{"compound": "gaseous TeBr3⁻", "system": "anion of: tellurium tribromide", "method": "ωB97M-V//ωB97X-D3(BJ)", "ground-state multiplicity": 1}
{"compound": "gaseous SnCl2I⁺", "system": "cation of: dichloroiodotin", "method": "ωB97M-V//ωB97X-D3(BJ)", "ground-state multiplicity": 1}